Relaxed structures from a DFT study of these cases:
- HfCl4 adsorbed on a full inhibitor layer of 1-hexyne (bound by BuCCH + OH* → C6H9* + H2O; 5.0 per nm²) on amorphous HfO2 with 6.7 OH per nm²
- the reaction O-H* + HfCl4 → O-HfCl3* + HCl at a full inhibitor layer of 1-hexyne (bound by BuCCH + OH* → C6H9* + H2O; 5.0 per nm²) on amorphous HfO2 with 6.7 OH per nm²
- the reaction HfCl4 → HfCl3* + Cl* at a full inhibitor layer of 1-hexyne (bound by BuCCH + OH* → C6H9* + H2O; 5.0 per nm²) on amorphous HfO2 with 6.7 OH per nm²
- HfCl4 adsorbed on a full inhibitor layer of 1-hexyne (bound by BuCCH + OH* → C6H9* + H2O; 5.0 per nm²), less one molecule per cell, on amorphous HfO2 with 6.7 OH per nm²
- the reaction O-H* + HfCl4 → O-HfCl3* + HCl at a full inhibitor layer of 1-hexyne (bound by BuCCH + OH* → C6H9* + H2O; 5.0 per nm²), less one molecule per cell, on amorphous HfO2 with 6.7 OH per nm²
- the reaction HfCl4 → HfCl3* + Cl* at a full inhibitor layer of 1-hexyne (bound by BuCCH + OH* → C6H9* + H2O; 5.0 per nm²), less one molecule per cell, on amorphous HfO2 with 6.7 OH per nm²

They can include metastable forms and reference structures, such as a clean host or a free molecule. Learned potentials proposed many of the starting structures, and made any amorphous part.

A slab (C30H54Hf28O58), relaxed in r2SCAN+rVV10 with the first 49 atoms held:
170
Lattice="11.0452 0 0 -0.3012 10.8186 0 0 0 32.5" pbc="T T F"
H 3.936 6.808 6
O 4.147 7.473 6.655
H 0.503 1.544 7.021
H 2.618 3.776 7.005
O 1.034 0.885 7.479
O 1.971 3.436 7.627
H 6.892 8.544 7.691
O 1.544 9.102 7.869
O 9.528 8.735 8.066
Hf 3.057 7.979 8.209
H 4.377 10.627 8.22
O 2.018 6.307 8.3
O 4.565 9.685 8.312
O 6.901 8.257 8.61
Hf -0.088 9.996 8.559
O 10.165 4.413 8.75
Hf 2.333 1.742 8.914
O 4.261 1.958 8.916
Hf 1.026 4.792 8.981
H 6.879 6.044 8.958
O 9.872 0.572 9.287
O 6.962 5.309 9.578
O 7.571 2.533 9.751
Hf 8.725 8.243 9.782
O 1.72 0.124 9.932
Hf 5.617 9.168 10.042
O 1.548 3.061 10.13
Hf 8.717 4.309 10.109
O 3.958 7.954 10.117
Hf 5.618 2.347 10.356
O 9.403 6.454 10.389
O 10.53 9.066 10.431
O 5.564 0.263 10.567
Hf 8.797 1.012 10.78
O 7.66 9.826 10.836
O 0.983 5.385 10.872
O 5.046 4.194 10.951
O 6.887 7.56 10.973
O 9.74 2.813 11.216
Hf 6.206 5.764 11.69
O 1.466 8.172 11.661
Hf 0.733 10.249 11.7
Hf -0.152 6.857 11.828
Hf 0.517 3.438 11.92
O 7.726 4.499 11.956
O 4.279 2.079 12.061
O 6.846 1.814 12.203
Hf 3.387 7.977 12.179
O 5.192 9.052 12.168
O 9.968 0.183 12.265
O 1.001 1.495 12.35
O 4.183 6.123 12.36
O 2.802 10.193 12.547
Hf 5.136 0.291 12.641
O 10.286 5.032 12.596
Hf 7.377 8.701 12.743
Hf 4.047 3.947 12.815
O 9.396 8.107 12.783
O 2.079 4.028 13.156
O 6.758 6.891 13.466
O 6.684 10.465 13.488
Hf 7.486 3.159 13.581
O 5.806 4.32 13.619
O 0.44 9.911 13.726
O 0.376 6.879 13.899
Hf 10.796 1.073 13.995
O -0.032 3.158 14.227
O 2.977 8.111 14.229
O 8.868 1.759 14.282
O 4.443 0.085 14.58
Hf 10.245 5.156 14.582
Hf 10.143 8.613 14.742
O 3.874 2.788 14.834
O 8.29 4.716 14.831
Hf 2.23 10.082 14.78
O 7.924 8.766 14.853
O 6.531 1.902 15.001
H 5.734 4.965 14.977
Hf 7.904 0.155 15.135
O 1.587 1.216 15.069
Hf 1.896 3.362 15.12
O 3.197 5.206 15.229
Hf 7.474 6.685 15.36
Hf 1.891 6.838 15.375
O 9.617 10.538 15.394
O 9.489 6.844 15.604
O 0.763 5.065 15.817
O 5.839 5.465 15.864
O 0.927 8.612 15.859
Hf 4.887 1.489 15.952
O 6.569 0.049 16.71
Hf 4.194 5.026 16.998
C 3.023 10.553 16.956
O 3.072 6.861 17.096
H 6.118 9.995 17.111
H 10.944 1.591 17.344
C 6.886 7.548 17.344
C 2.548 3.453 17.423
C 5.42 3.087 17.584
C 1.68 2.632 17.711
H 3.066 7.338 17.93
C 0.673 1.674 18.117
C 3.506 10.805 18.061
H 1.146 0.688 18.155
H 10.649 7.289 18.313
C 6.319 3.051 18.419
H 9.818 5.755 18.507
C 6.547 7.827 18.488
H 8.344 3.067 18.906
H 1.186 5.488 19.065
C 10.354 6.538 19.051
H 9.478 0.595 19.225
C 4.091 5.555 19.174
H 10.47 2.947 19.316
C 4.321 0.211 19.407
H 5.403 0.38 19.352
C 7.369 3.084 19.408
C 0.018 2.039 19.456
H 3.737 2.282 19.568
H 0.236 10.073 19.613
H 7.365 5.221 19.653
H 9.642 7.013 19.733
C 0.521 5.98 19.782
H 1.569 7.858 19.857
C 6.169 8.118 19.858
H 5.114 8.415 19.884
H 7 10.111 19.946
C 10.2 0.9 19.993
H 7.32 2.182 20.031
H 3.883 10.104 19.98
C 3.661 1.369 20.161
H 0.791 2.296 20.187
C 3.479 5.963 20.155
H 2.596 1.151 20.277
C 7.258 4.338 20.291
H 6.206 7.189 20.44
C 10.714 10.509 20.438
H 0.214 5.199 20.491
C 1.304 7.043 20.543
H 8.071 8.862 20.538
C 7.026 9.189 20.538
H 6.251 4.39 20.715
H 9.612 1.272 20.837
H 10.072 9.722 20.833
H 9.305 4.279 20.947
C 2.596 6.493 21.18
H 0.378 10.786 21.224
H 0.679 7.485 21.326
H 5.364 1.76 21.409
C 8.307 4.353 21.393
C 4.286 1.599 21.529
H 3.796 3.699 21.627
H 8.364 6.505 21.634
H 3.1 7.283 21.749
H 2.341 5.708 21.904
H 5.498 9.743 21.939
H 8.185 3.466 22.025
C 6.559 9.466 21.96
H 4.179 0.7 22.148
H 7.572 0.688 22.095
C 3.668 2.799 22.234
C 8.218 5.611 22.246
H 2.596 2.651 22.387
H 6.62 8.541 22.544
C 7.356 10.566 22.645
H 7.237 5.693 22.72
H 8.418 10.311 22.696
H 8.975 5.619 23.032
H 4.123 2.973 23.211
H 7.004 10.746 23.663
